InGaZnO$_{4}$ in non-crystalline form, reaction In-O + H2S → In-SH + H-O of one molecule with one In-O bond, one scissile bond of 2.09 Å picked for a low-energy TS, attacked In centre bearing 5 O, departing O bearing 1 Zn and 2 In at 93° and 132° to the scissile bond | r2SCAN+rVV10 (remark: this method missed its lab check on reaction energies; a learned potential made the glass; other bonds change too; the search is unsure in glasses with a metal; the molecule falls apart with next to no barrier; includes a lasting rearrangement of the glass) | change in Gibbs free energy on reaction at 1 bar per gaseous species and 25 °C 0.59 eV | change in Gibbs free energy on reaction at 1 bar per gaseous species and 400 °C 1.26 eV | change in Gibbs free energy on reaction at 1 bar per gaseous species and 900 °C 2.11 eV
phosphosilicate glass (PSG) with P:Si = 1:8 (Si$_{32}$P$_{4}$O$_{74}$ model), reaction Si-O + CH3OH → Si-OCH3 + H-O of one molecule with one Si-O bond, attack at Si 4-fold coordinated by O, leaving O 2-fold coordinated by Si with a 126° bond angle, one 1.63 Å bond chosen for low TS and product energies | r2SCAN+rVV10 (remark: this method missed its lab check on reaction energies; the glass is a bond-switching model) | change in Gibbs free energy on reaction at 1 bar per gaseous species and 25 °C -0.07 eV | change in Gibbs free energy on reaction at 1 bar per gaseous species and 400 °C 0.60 eV | change in Gibbs free energy on reaction at 1 bar per gaseous species and 900 °C 1.44 eV
amorphous LaAlO3, reaction Al-O + H2O → Al-OH + H-O of one molecule with one Al-O bond, at one 1.71 Å bond picked for a low transition state, with the attacked Al bonded to 4 O, and the leaving O to 1 Al and 2 La at angles of 128° and 130° to the bond | r2SCAN+rVV10 (remark: this method missed its lab check on reaction energies; a learned potential made the glass; other bonds change too; the search is unsure in glasses with a metal; the attacked bond doesn't fully break; includes a lasting rearrangement of the glass) | change in Gibbs free energy on reaction at 1 bar per gaseous species and 25 °C -0.22 eV | change in Gibbs free energy on reaction at 1 bar per gaseous species and 400 °C 0.44 eV | change in Gibbs free energy on reaction at 1 bar per gaseous species and 900 °C 1.30 eV
GeSe$_{2}$ in non-crystalline form, reaction Se-Se + H2S → Se-SH + H-Se of one molecule with one Se-Se bond, single 2.34 Å Se–Se bond, a low-TS choice, attacked Se linked to 1 Se and 1 Ge, leaving Se linked to 1 Se and 1 Ge at an angle of 102° to the bond | r2SCAN+rVV10 (remark: this method missed its lab check on reaction energies; a learned potential made the glass) | change in Gibbs free energy on reaction at 1 bar per gaseous species and 25 °C 1.16 eV | change in Gibbs free energy on reaction at 1 bar per gaseous species and 400 °C 1.74 eV | change in Gibbs free energy on reaction at 1 bar per gaseous species and 900 °C 2.46 eV
La$_{2}$Si$_{2}$O$_{7}$ in non-crystalline form, reaction La-O + HBr → La-Br + H-O of one molecule with one La-O bond, for cleavage of one typical La–O bond of length 2.64 Å, La center bound to 8 O, departing O bound to 1 Si and 3 La, angles at O of 94°, 98° and 113° to the bond | r2SCAN+rVV10 (remark: this method missed its lab check on reaction energies; a learned potential made the glass; other bonds change too; the search is unsure in glasses with a metal; the molecule falls apart with no barrier; the attacked bond doesn't fully break) | change in Gibbs free energy on reaction at 1 bar per gaseous species and 25 °C 0.64 eV | change in Gibbs free energy on reaction at 1 bar per gaseous species and 400 °C 1.27 eV | change in Gibbs free energy on reaction at 1 bar per gaseous species and 900 °C 2.08 eV